Relaxed structures from a DFT study of interstitial Ga near the interface of amorphous HfO2 on amorphous InGaZn4O7

They can include metastable forms and reference structures, such as a clean host or a free molecule. Learned potentials proposed many of the starting structures, and made any amorphous part.

A periodic cell (Ga12Hf40In11O157Zn44, net moment 1 μB), relaxed in r2SCAN:
264
Lattice="11 0 0 0 11 0 0 0 26.5684" pbc="T T T"
O 4.401 8.63 0.05
O 2.942 6.489 0.608
O 10.927 7.152 0.562
In 1.449 2.595 0.797
O 6.784 9.012 0.85
O 9.694 9.54 0.899
Zn 0.096 10.87 1.032
Zn 7.308 7.137 1.101
O 6.149 5.57 1.282
Zn 2.848 8.416 1.32
O 1.85 10.022 1.264
Zn 5.807 1.828 1.446
O 1.292 4.547 1.446
O 5.109 10.998 1.523
In 7.964 10.574 1.572
Zn 4.375 5.97 1.899
O 10.781 1.663 1.96
Zn 3.245 0.08 2.174
O 7.711 1.518 2.241
Zn 10.125 7.974 2.189
O 2.571 1.908 2.425
Zn 5.558 9.186 2.416
O 5.293 3.299 2.572
O 8.82 4.202 2.621
Ga 9.208 2.432 2.721
Zn 6.85 4.38 2.681
O 4.267 7.846 2.71
O 8.365 7.324 2.779
Zn 1.443 5.258 3.196
O 7.002 10.007 3.538
Zn 0.877 1.978 3.635
O 3.429 5.496 3.606
O 0.036 6.521 3.619
In 3.638 3.245 3.743
O 10.262 9.193 3.939
O 3.813 10.569 4.035
In 8.95 5.759 4.095
Zn 5.637 0.217 4.324
O 1.622 3.625 4.393
Ga 3.745 7.193 4.398
O 9.811 1.95 4.455
O 2.217 8.272 4.542
Zn 8.176 8.765 4.451
O 7.003 4.898 4.603
Zn 10.171 0.004 4.717
Ga 0.411 7.926 4.736
O 1.187 0.579 4.992
O 4.891 2.078 5.046
Ga 2.591 10.029 5.274
Zn 6.216 3.401 5.461
O 8.161 7.26 5.675
O 5.027 7.446 5.658
O 9.914 5.004 5.847
Zn 0.881 4.659 5.902
Zn 9.437 3.115 6.027
Zn 6.455 6.172 6.05
O 8.798 10.548 6.016
O 6.006 10.876 6.286
Ga 1.107 1.423 6.63
O 2.137 5.889 6.592
O 0 7.796 6.565
Zn 4.541 1.163 6.737
O 7.663 2.528 6.719
Zn 5.428 9.004 6.752
Ga 7.55 0.665 6.859
O 5.355 4.582 6.921
O 3.619 9.835 6.938
O 0.282 2.999 6.957
Ga 0.868 9.435 6.983
In 9.357 6.604 7.32
O 2.734 1.269 7.489
Zn 3.659 5.198 7.484
O 0.055 0.252 7.744
Zn 9.379 10.017 7.764
O 7.69 5.487 8.05
Zn 1.579 6.947 8.145
O 5.259 1.939 8.442
In 6.583 3.631 8.416
O 6.312 8.308 8.383
Ga 2.827 10.489 8.528
O 7.954 0.195 8.637
Zn 0.658 3.899 8.703
O 10.886 5.746 8.712
O 1.454 9.046 8.745
O 9.348 8.425 8.812
O 2.602 4.111 8.982
O 3.401 6.838 9.016
Zn 3.343 2.355 9.201
Ga 0.309 0.938 9.489
Zn 4.593 8.282 9.466
In 6.756 6.42 9.651
O 4.226 10.189 9.736
O 10.732 2.607 9.828
O 2.083 0.687 9.891
Zn 5.569 0.73 9.891
In 7.532 9.322 9.924
O 5.392 4.837 10.077
Zn 8.343 1.332 10.359
O 7.42 3.079 10.399
In 10.894 8.964 10.383
O 10.145 10.917 10.43
Ga 10.327 5.918 10.473
In 3.368 5.408 10.556
O 8.49 6.125 10.896
O 6.022 7.954 10.908
O 4.189 2.02 11.007
O 0.593 7.132 11.017
O 6.91 0.039 11.076
Zn 5.662 3.328 11.418
O 8.908 8.905 11.543
Zn 8.458 4.245 11.628
In 3.294 10.896 11.621
O 10.465 4.547 11.712
Zn 10.804 2.617 11.8
O 1.552 9.71 11.925
O 2.308 4.51 12.14
O 3.738 6.819 12.208
Zn 2.084 7.878 12.179
O 9.101 1.607 12.306
Zn 9.405 10.656 12.3
Zn 2.816 2.599 12.427
Zn 8.33 7.38 12.578
O 4.755 9.729 12.645
Ga 5.169 7.923 12.663
O 1.054 1.772 12.971
Zn 6.411 10.787 12.974
Zn 0.593 5.389 13.111
O 5.164 3.982 13.197
O 6.589 7.01 13.449
O 3.739 0.944 13.456
O 8.202 4.094 13.555
Zn 3.505 5.096 13.662
Zn 1.031 10.835 13.726
O 6.565 1.611 13.801
O 1.389 7.074 13.789
Ga 8.3 2.266 13.892
O 9.574 6.635 13.889
O 10.22 9.945 13.901
Zn 6.509 5.076 13.978
O 7.199 9.579 14.297
O 2.974 3.175 14.434
Zn 10.758 8.094 14.358
O 10.937 4.218 14.633
Zn 4.111 10.248 14.646
Hf 4.832 2.236 14.712
O 4.551 8.176 14.736
O 2.213 9.699 14.861
Hf 1.154 2.656 14.996
O 9.348 1.505 15.202
Hf 9.289 5.224 15.341
Hf 2.596 7.691 15.42
Hf 8.769 10.301 15.411
O 3.112 5.735 15.471
O 1.006 0.821 15.613
O 7.281 5.868 15.628
Hf 6.544 7.823 15.561
O 4.773 0.663 16.024
O 5.109 3.748 16.07
O 8.495 8.319 16.133
O 8.195 3.721 16.218
O 0.675 7.918 16.168
O 7.542 0.454 16.548
O 10.281 9.963 16.655
O 1.828 3.288 16.816
Hf 1.341 10.247 16.884
O 5.405 6.568 17.025
O 5.901 9.098 17.03
O 9.828 5.993 17.104
Hf 8.736 2.052 17.246
Hf 3.38 4.615 17.157
O 2.934 8.768 17.171
Hf 6.614 4.709 17.39
Hf 10.145 7.987 17.502
Hf 5.855 0.066 17.684
O 1.964 0.67 18.101
O 10.248 3.491 18.074
Hf 4.487 7.918 18.195
O 10.175 1.003 18.292
O 7.258 2.875 18.349
O 2.979 6.231 18.328
Hf 0.912 2.278 18.515
O 4.897 4.282 18.518
O 7.704 5.826 18.738
O 0.408 9.332 18.658
O 8.781 8.664 18.923
O 7.505 0.306 19.009
O 4.723 9.88 18.976
O 5.086 1.494 19.202
O 2.323 3.803 19.198
Hf 9.588 5.108 19.18
O 0.232 6.765 19.258
Hf 9.356 10.605 19.588
O 5.636 7.412 19.833
Hf 4.188 3.23 20.097
Hf 1.826 5.665 20.086
Hf 7.219 2.009 20.337
Hf 7.669 7.677 20.284
O 8.657 3.653 20.395
Hf 1.098 8.809 20.42
O 0.638 1.99 20.51
O 2.74 7.557 20.63
O 2.407 10.326 20.629
Hf 4.366 10.983 20.568
O 10.955 4.66 20.743
O 8.995 1.141 20.843
O 8.981 6.398 20.941
O 5.897 3.436 21.103
O 10.879 10.358 21.057
O 3.349 1.678 21.205
O 3.534 4.961 21.215
O 8.352 9.527 21.282
O 6.173 0.53 21.424
Hf 10.032 2.759 21.565
Hf 4.693 7.383 21.674
Hf 1.586 0.754 21.881
O 4.738 9.446 21.876
O 6.727 7.975 22.145
O 10.961 7.973 22.056
O 1.393 5.922 22.322
Hf 10.199 5.907 22.484
O 5.733 5.894 22.632
O 7.83 2.544 22.656
Hf 6.635 10.029 22.682
O 1.664 3.162 22.867
Hf 9.926 9.884 22.878
O 10.813 1.146 22.953
Hf 6.52 4.08 22.973
Hf 2.875 4.595 23.136
O 1.548 9.726 23.053
O 10.283 3.953 23.212
O 8.267 5.496 23.446
O 3.578 7.379 23.366
Hf 1.539 7.697 23.473
O 8.297 10.9 23.545
O 4.597 3.48 23.603
O 2.352 0.969 23.816
O 8.855 8.275 23.776
Hf 7.117 7.093 24.093
O 5.72 0.624 24.216
Hf 0.497 2.467 24.488
O 10.94 6.736 24.491
O 6.095 8.923 24.472
Hf 7.741 1.516 24.63
Hf 4.054 1.884 24.841
O 2.429 5.708 24.798
O 10.734 9.737 24.807
Zn 9.118 4.157 24.912
O 7.16 3.582 24.963
O 9.522 2.118 25.115
Hf 1.824 10.428 25.082
O 5.602 6.117 25.228
O 2.096 8.391 25.309
Hf 3.916 7.154 25.431
O 2.38 2.977 25.502
O 10.974 4.128 25.741
Hf 9.829 8.132 25.665
O 3.67 0.045 25.761
O 8.173 7.022 25.912
O 0.803 0.948 26.044
Hf 5.567 10.208 26.022
O 7.278 0.406 26.287
Zn 5.9 4.405 26.257
O 5.066 2.628 26.375
Hf 1.068 5.699 26.37

A periodic cell (Ga12Hf40In11O157Zn44, charge +2, net moment 1 μB), relaxed in r2SCAN:
264
Lattice="11 0 0 0 11 0 0 0 26.5684" pbc="T T T"
O 4.369 8.569 0.153
O 10.955 7.059 0.523
O 2.935 6.424 0.663
In 1.459 2.451 0.841
O 6.766 8.903 0.91
O 9.714 9.431 0.861
Zn 7.284 7.037 1.03
Zn 0.166 10.711 1.042
O 6.15 5.487 1.318
Zn 5.881 1.731 1.416
Zn 2.823 8.305 1.431
O 1.262 4.413 1.475
In 7.982 10.457 1.534
O 5.144 10.916 1.524
O 1.819 9.882 1.623
O 10.845 1.489 2.041
Zn 4.401 5.965 1.962
Zn 10.194 7.875 2.113
Zn 3.314 10.993 2.165
O 7.759 1.347 2.332
O 2.616 1.795 2.473
Zn 5.497 9.102 2.462
O 5.407 3.167 2.603
O 8.88 4 2.604
Zn 6.907 4.308 2.676
O 8.455 7.108 2.717
Ga 9.274 2.239 2.767
O 4.222 7.751 2.882
Zn 1.5 5.117 3.199
O 3.449 5.356 3.622
O 0.129 6.476 3.635
O 7.032 9.885 3.566
Zn 0.975 1.738 3.692
In 3.734 3.131 3.74
O 10.163 9.121 3.911
In 9.136 5.547 3.977
Zn 8.144 8.46 4.133
O 3.992 10.576 4.059
Zn 5.817 0.18 4.403
O 1.704 3.43 4.442
O 9.88 1.774 4.546
O 7.162 4.893 4.609
Ga 3.6 7.011 4.579
O 2.166 8.333 4.577
Ga 0.382 7.954 4.72
Zn 10.013 10.851 4.751
O 5.076 2.027 5.047
O 1.204 0.236 5.112
Ga 2.695 10.018 5.146
Zn 6.391 3.361 5.442
O 4.993 7.368 5.742
O 10.058 4.933 5.791
O 8.189 7.325 5.764
Zn 1.102 4.636 5.884
Zn 6.466 6.104 6.045
Zn 9.58 3.022 6.095
O 2.351 6.085 6.231
O 8.965 10.332 6.397
O 6.072 10.803 6.423
Ga 1.198 1.386 6.592
O 0.057 8.017 6.556
Zn 4.703 1.295 6.773
O 7.783 2.467 6.756
O 5.358 4.513 6.847
Zn 5.12 8.962 6.846
O 0.457 3.012 6.933
O 3.177 9.465 6.914
Ga 7.685 0.607 7.034
Zn 7.859 8.778 7.008
In 9.516 6.402 7.259
O 2.852 1.121 7.366
Zn 3.721 5.336 7.442
Zn 2.031 7.664 7.509
Ga 10.54 9.569 7.572
O 0.04 0.398 7.697
O 7.642 5.571 7.958
O 6.441 8.445 8.268
In 6.56 3.706 8.431
O 5.22 2.038 8.505
Ga 2.635 10.509 8.478
O 9.308 8.577 8.599
Zn 0.677 3.925 8.716
O 10.768 5.64 8.719
O 1.186 9.232 8.703
O 7.667 0.36 8.838
O 3.469 6.972 8.76
O 2.625 4.192 8.867
Zn 3.324 2.405 9.196
Ga 0.216 1.03 9.461
In 6.777 6.538 9.603
O 4.142 10.244 9.611
Zn 5.704 0.59 9.679
O 2.022 0.818 9.809
O 10.663 2.696 9.823
Zn 4.475 8.325 9.792
O 5.347 4.997 10.01
In 7.708 9.479 9.967
O 7.349 3.237 10.431
In 3.277 5.573 10.413
O 10.091 10.969 10.402
Zn 8.219 1.482 10.493
Ga 10.345 5.992 10.459
In 0.016 9.091 10.55
O 8.498 6.212 10.846
O 6.2 8.137 10.836
O 4.057 2.173 11.036
O 0.62 7.187 11.009
O 6.88 0.108 11.177
Zn 5.553 3.454 11.376
O 9.026 8.939 11.544
In 3.34 0.074 11.56
Zn 8.452 4.366 11.638
O 3.79 7.341 11.58
O 10.475 4.636 11.717
Zn 10.757 2.704 11.797
O 1.587 9.871 11.927
O 2.402 4.748 12.145
Zn 2.107 8.015 12.194
O 9.073 1.692 12.326
Zn 9.412 10.755 12.314
Zn 2.731 2.748 12.407
Zn 8.35 7.428 12.562
Ga 5.203 8.047 12.626
O 4.751 9.839 12.603
O 1.019 1.874 12.955
Zn 6.39 10.877 13.037
Zn 0.569 5.5 13.116
O 5.132 4.049 13.195
O 6.582 7.042 13.361
O 3.704 0.995 13.462
O 8.197 4.169 13.545
O 1.456 7.152 13.749
Zn 1.058 10.914 13.733
Zn 3.476 5.018 13.801
O 6.558 1.689 13.859
Ga 8.286 2.353 13.936
O 9.608 6.69 13.868
O 10.233 10.002 13.881
Zn 6.492 5.122 13.957
O 7.195 9.595 14.271
O 2.91 3.195 14.42
Zn 10.78 8.154 14.357
O 10.919 4.293 14.625
O 4.529 8.146 14.599
Zn 4.07 10.299 14.6
Hf 4.794 2.254 14.72
O 2.207 9.722 14.867
Hf 1.084 2.695 15.013
O 9.373 1.559 15.196
Hf 9.273 5.285 15.345
Hf 2.598 7.721 15.434
Hf 8.769 10.321 15.396
O 3.059 5.756 15.515
Hf 6.532 7.855 15.528
O 1.004 0.841 15.594
O 7.26 5.906 15.596
O 4.755 0.681 16.013
O 5.05 3.782 16.061
O 0.665 7.901 16.145
O 8.485 8.337 16.106
O 8.182 3.752 16.192
O 7.547 0.47 16.525
O 10.284 9.97 16.622
O 1.79 3.311 16.816
Hf 1.339 10.277 16.889
O 5.383 6.59 16.996
O 5.862 9.116 16.967
O 9.807 6.012 17.127
Hf 8.733 2.079 17.235
Hf 3.345 4.629 17.205
O 2.93 8.787 17.172
Hf 6.587 4.712 17.373
Hf 10.136 8.006 17.492
Hf 5.852 0.075 17.666
O 1.954 0.707 18.088
O 10.224 3.501 18.064
Hf 4.485 7.917 18.195
O 10.158 1.009 18.285
O 7.232 2.868 18.32
O 2.981 6.255 18.363
Hf 0.888 2.297 18.524
O 4.886 4.277 18.522
O 0.38 9.358 18.638
O 7.668 5.801 18.727
O 8.759 8.65 18.91
O 7.493 0.287 18.99
O 4.755 9.87 18.965
O 5.087 1.483 19.202
O 2.313 3.812 19.198
Hf 9.546 5.101 19.192
O 0.251 6.807 19.293
Hf 9.347 10.593 19.565
O 5.62 7.398 19.835
Hf 4.18 3.218 20.102
Hf 1.81 5.662 20.117
Hf 7.193 1.972 20.317
Hf 7.65 7.678 20.294
O 8.63 3.617 20.384
Hf 1.068 8.773 20.399
O 0.614 1.989 20.518
O 2.385 10.31 20.556
Hf 4.346 10.956 20.554
O 10.924 4.652 20.743
O 2.711 7.546 20.683
O 8.967 1.101 20.844
O 8.953 6.381 20.938
O 10.858 10.329 21.045
O 5.887 3.394 21.115
O 3.324 1.659 21.18
O 3.555 4.971 21.205
O 8.33 9.495 21.274
O 6.15 0.497 21.428
Hf 9.991 2.72 21.575
Hf 4.674 7.342 21.677
Hf 1.57 0.713 21.838
O 4.687 9.416 21.882
O 10.938 7.948 22.052
O 6.691 7.959 22.16
O 1.384 5.887 22.323
Hf 10.188 5.868 22.48
O 7.839 2.496 22.675
O 5.735 5.853 22.657
Hf 6.559 10.011 22.715
Hf 9.863 9.835 22.835
O 10.82 1.113 22.949
O 1.702 3.192 22.94
Hf 6.527 4.031 22.981
O 1.617 9.683 22.977
Hf 2.925 4.617 23.145
O 10.28 3.906 23.214
O 8.254 5.439 23.44
O 3.563 7.251 23.374
Hf 1.536 7.671 23.439
O 4.604 3.439 23.636
O 8.257 10.837 23.563
O 2.363 0.951 23.774
O 8.828 8.21 23.76
Hf 7.086 7.036 24.079
O 5.692 0.546 24.23
Hf 0.506 2.431 24.488
O 10.956 6.674 24.461
O 6.025 8.844 24.509
Hf 7.74 1.467 24.646
O 10.76 9.639 24.724
Hf 4.039 1.839 24.852
Zn 9.108 4.104 24.907
O 2.455 5.628 24.861
O 7.156 3.53 24.979
Hf 1.817 10.388 24.966
O 9.521 2.044 25.118
O 5.589 6.079 25.271
O 2.13 8.378 25.273
Hf 3.895 7.119 25.471
O 2.363 2.877 25.575
Hf 9.847 8.043 25.605
O 10.95 4.061 25.742
O 3.628 10.978 25.775
O 8.189 6.944 25.888
Hf 5.522 10.139 26.049
O 0.807 0.822 26.06
O 7.243 0.35 26.314
Zn 5.869 4.347 26.255
O 5.069 2.557 26.393
Hf 1.083 5.576 26.391

A periodic cell (Ga12Hf40In11O157Zn44, charge +1), relaxed in r2SCAN:
264
Lattice="11 0 0 0 11 0 0 0 26.5684" pbc="T T T"
O 4.399 8.632 0.062
O 2.941 6.496 0.608
O 10.931 7.152 0.564
In 1.462 2.586 0.797
O 6.789 9.011 0.851
O 9.699 9.54 0.899
Zn 0.112 10.86 1.03
Zn 7.308 7.135 1.096
O 6.151 5.567 1.292
Zn 2.836 8.416 1.313
Zn 5.826 1.825 1.434
O 1.303 4.539 1.447
O 1.839 10.012 1.361
O 5.117 0 1.53
In 7.969 10.574 1.562
Zn 4.377 5.989 1.894
O 10.8 1.657 1.969
Zn 3.259 0.079 2.184
Zn 10.132 7.975 2.182
O 7.729 1.51 2.254
O 2.586 1.91 2.431
Zn 5.558 9.19 2.409
O 5.331 3.272 2.603
O 8.837 4.192 2.631
Ga 9.228 2.422 2.723
Zn 6.869 4.376 2.673
O 4.27 7.852 2.719
O 8.376 7.314 2.784
Zn 1.456 5.249 3.193
O 7.008 10.001 3.543
Zn 0.901 1.961 3.639
O 3.44 5.497 3.612
O 0.049 6.511 3.635
In 3.652 3.247 3.735
O 10.255 9.185 3.952
O 3.838 10.574 4.05
In 8.97 5.748 4.093
Zn 5.659 0.217 4.331
O 1.637 3.617 4.401
Ga 3.747 7.201 4.397
Zn 8.175 8.734 4.42
O 9.829 1.944 4.464
O 7.019 4.894 4.606
O 2.22 8.279 4.576
Ga 0.412 7.926 4.741
Zn 10.165 10.997 4.72
O 1.205 0.56 5.009
O 4.896 2.085 5.064
Ga 2.604 10.04 5.266
Zn 6.222 3.403 5.451
O 8.161 7.254 5.683
O 5.018 7.448 5.673
Zn 0.886 4.651 5.898
O 9.915 4.996 5.857
Zn 9.445 3.104 6.027
Zn 6.452 6.181 6.017
O 8.803 10.575 6.038
O 6.002 10.88 6.307
Ga 1.112 1.419 6.64
O 2.131 5.879 6.614
O 0.002 7.789 6.574
Zn 4.541 1.17 6.743
O 7.667 2.535 6.739
Zn 5.418 9.009 6.76
Ga 7.547 0.672 6.878
O 5.369 4.597 6.924
O 3.596 9.826 6.945
O 0.29 2.995 6.964
Ga 0.867 9.427 6.995
In 9.36 6.597 7.318
O 2.741 1.272 7.503
Zn 3.67 5.206 7.478
O 0.065 0.25 7.759
Zn 9.383 10.019 7.77
O 7.707 5.484 8.083
Zn 1.582 6.95 8.154
O 5.271 1.95 8.445
In 6.584 3.642 8.417
O 6.313 8.313 8.392
Ga 2.818 10.49 8.536
O 7.953 0.193 8.653
Zn 0.667 3.903 8.704
O 10.88 5.744 8.714
O 9.337 8.427 8.816
O 1.449 9.038 8.757
O 2.612 4.118 8.985
O 3.413 6.841 9.018
Zn 3.342 2.358 9.203
Ga 0.307 0.942 9.502
Zn 4.593 8.29 9.482
In 6.763 6.435 9.656
O 4.223 10.195 9.735
O 10.74 2.613 9.831
O 2.082 0.687 9.901
Zn 5.557 0.743 9.903
In 7.53 9.332 9.931
O 5.404 4.848 10.068
Zn 8.335 1.327 10.375
O 7.417 3.081 10.39
In 10.889 8.968 10.396
O 10.139 10.919 10.433
Ga 10.321 5.918 10.474
In 3.376 5.411 10.557
O 8.487 6.127 10.897
O 6.03 7.955 10.909
O 4.198 2.029 10.996
O 0.583 7.133 11.012
O 6.896 0.04 11.077
Zn 5.667 3.335 11.419
O 8.901 8.909 11.541
Zn 8.456 4.245 11.627
In 3.282 10.888 11.626
O 10.461 4.546 11.706
Zn 10.802 2.619 11.806
O 1.541 9.702 11.911
O 2.314 4.505 12.123
O 3.737 6.831 12.179
Zn 2.078 7.876 12.182
O 9.093 1.61 12.301
Zn 9.408 10.659 12.312
Zn 2.816 2.594 12.425
Zn 8.329 7.389 12.59
O 4.753 9.726 12.629
Ga 5.164 7.922 12.68
O 1.054 1.761 12.959
Zn 6.4 10.788 12.982
Zn 0.567 5.397 13.117
O 5.152 3.99 13.179
O 3.737 0.941 13.438
O 6.59 7.001 13.442
O 8.185 4.089 13.538
Zn 3.485 5.084 13.662
Zn 1.025 10.832 13.735
O 6.556 1.617 13.786
O 1.393 7.063 13.783
Ga 8.295 2.265 13.9
O 9.586 6.623 13.873
O 10.22 9.932 13.897
Zn 6.495 5.068 13.986
O 7.209 9.575 14.28
O 2.967 3.166 14.423
Zn 10.759 8.084 14.37
O 10.924 4.202 14.616
Zn 4.105 10.245 14.646
Hf 4.826 2.235 14.711
O 4.555 8.17 14.714
O 2.212 9.684 14.843
Hf 1.147 2.648 14.996
O 9.355 1.493 15.192
Hf 9.282 5.215 15.337
Hf 2.598 7.685 15.423
Hf 8.773 10.29 15.416
O 3.112 5.728 15.461
O 1.013 0.809 15.602
O 7.279 5.862 15.621
Hf 6.546 7.819 15.563
O 4.767 0.659 16.011
O 5.107 3.749 16.054
O 8.496 8.31 16.126
O 8.188 3.705 16.195
O 0.679 7.898 16.165
O 7.539 0.45 16.536
O 10.291 9.948 16.654
O 1.82 3.287 16.806
Hf 1.347 10.242 16.889
O 5.404 6.574 17.015
O 5.899 9.1 17.021
O 9.821 5.983 17.09
Hf 8.733 2.046 17.245
Hf 3.371 4.618 17.159
O 2.945 8.777 17.156
Hf 6.613 4.706 17.385
Hf 10.156 7.972 17.51
Hf 5.852 0.068 17.679
O 1.961 0.675 18.096
O 10.239 3.485 18.066
Hf 4.489 7.92 18.194
O 10.174 0.995 18.286
O 7.258 2.882 18.342
O 2.974 6.241 18.316
Hf 0.905 2.281 18.513
O 4.894 4.284 18.505
O 7.701 5.824 18.724
O 0.436 9.31 18.654
O 8.787 8.666 18.92
O 7.504 0.316 18.997
O 4.727 9.884 18.973
O 5.089 1.5 19.196
O 2.318 3.813 19.185
Hf 9.582 5.106 19.175
O 0.209 6.736 19.228
Hf 9.348 10.609 19.587
O 5.635 7.413 19.831
Hf 4.184 3.24 20.093
Hf 1.814 5.669 20.082
Hf 7.213 2.014 20.333
Hf 7.668 7.685 20.283
O 8.65 3.653 20.395
Hf 1.109 8.833 20.434
O 0.628 2.001 20.506
O 2.734 7.56 20.625
O 2.409 10.346 20.623
Hf 4.369 10.993 20.563
O 10.946 4.663 20.747
O 8.987 1.144 20.842
O 8.972 6.398 20.937
O 5.894 3.443 21.099
O 10.872 10.369 21.052
O 3.348 1.693 21.192
O 3.525 4.961 21.21
O 8.345 9.53 21.278
O 6.172 0.535 21.425
Hf 10.021 2.762 21.568
Hf 4.691 7.388 21.673
Hf 1.585 0.775 21.874
O 4.735 9.45 21.87
O 6.723 7.978 22.146
O 10.955 7.974 22.052
O 1.388 5.924 22.32
Hf 10.192 5.908 22.479
O 5.724 5.898 22.639
O 7.828 2.547 22.658
Hf 6.627 10.031 22.682
O 1.658 3.161 22.866
Hf 9.92 9.888 22.873
O 10.814 1.148 22.958
Hf 6.515 4.084 22.971
O 1.543 9.726 23.03
Hf 2.87 4.596 23.133
O 10.277 3.955 23.217
O 8.261 5.498 23.444
O 3.571 7.383 23.361
Hf 1.532 7.695 23.471
O 8.291 10.9 23.546
O 4.591 3.482 23.605
O 2.376 0.969 23.797
O 8.849 8.279 23.778
Hf 7.113 7.095 24.093
O 5.712 0.626 24.222
Hf 0.486 2.478 24.491
O 10.939 6.737 24.494
O 6.082 8.923 24.474
Hf 7.739 1.52 24.628
Hf 4.054 1.887 24.845
O 2.428 5.714 24.798
O 10.738 9.735 24.797
Zn 9.109 4.164 24.914
O 7.152 3.584 24.963
Hf 1.822 10.437 25.043
O 9.517 2.12 25.122
O 5.6 6.125 25.238
O 2.101 8.408 25.303
Hf 3.914 7.165 25.426
O 2.371 2.979 25.497
O 10.964 4.133 25.746
Hf 9.831 8.13 25.659
O 3.657 0.047 25.772
O 8.176 7.018 25.912
O 0.809 0.94 26.041
Hf 5.559 10.21 26.022
O 7.265 0.418 26.293
Zn 5.892 4.411 26.253
O 5.053 2.639 26.388
Hf 1.068 5.695 26.37
